DFT results

Ba2ZrTiN4 [P4mm] (+1.2% biaxial strain in the (001) plane) was studied in HSE06, where its calculated E_gap equals 2.0 eV. Pb₂O₃ (dilead trioxide) [P2₁/c, #14] (+1% [100] uniaxial strain) was studied in r²SCAN, where its calculated direct gap Eg,dir equals 1.532 eV. CuIn [P6₃/mmc, #194] was studied in optB88-vdW, where its calculated E_gap equals 0.0 eV. Within sX-LDA, GaB₂P₂Sb [P3m1, #156] is found to have a calculated E_gap of 0.6 eV.